DFT results

NpI3 (neptunium(III) iodide) (space group Cmcm) by rVV10+SOC (remark: doubtful: the cells may be in different spin or electronic states, so their differences needn't come from the stated change) => magnitude of the largest atomic orbital magnetic moment 3.017 μ_B